Crystal  Space group  System  Functional  Remark  Result  experimental value
tetragonal titanium monosilicide  P4/mmm, #123  at the lattice parameters of TiAl  PBEsol  doubtful  density of states within about 0.2 eV of the Fermi energy 0.625 states/eV per atom  -
orthorhombic Nb$_6$Cr$_5$Ni  Immm, #71  -3.6% strain applied along the [001] axis  r2SCAN  -  density of states within about 0.4 eV of the Fermi energy 0.898 states/eV per atom; strain energy E$_s$ 9.087 meV atom⁻¹; uniaxial stress σ (positive in tension) -5.817 GPa  -
tetragonal cadmium orthogermanate  I$\bar{4}$2d, #122  -  r2SCANh  -  calculated energy band gap 2.4 eV  Cd2GeO4 (amorphous): optical gap = 3.4 eV
monoclinic Lu$_6$O$_3$N$_2$  C2/m, #12  +0.75% biaxial strain parallel to (100)  r2SCAN  -  distance from Lu to its farthest first-shell neighbor 2.397 Å; strain perpendicular to the (100) plane -0.465 %  -
trigonal Cu$_4$Ga$_3$Sn$_3$  P3m1, #156  -  r2SCAN  -  reflectivity at 589 nm 75.73 %; refractive index at a wavelength of 589 nm 2.628; imaginary refractive index (589 nm) 5.491; refractive index at a wavelength of 193 nm 0.714; imaginary refractive index (193 nm) 2.091  -
hexagonal Zr$_3$Pd$_2$PtIn$_3$  P$\bar{6}$2m, #189  -  HSE06  -  mean atomic volume 19 Å³/atom  -
CoCrH6  R-3  -  r2SCAN  -  magnetic moment 0.4 μB per atom  -
tetragonal HfZnBi  I4/mmm, #139  -  vdW-DF-cx  -  calculated energy band gap 0.0 eV  -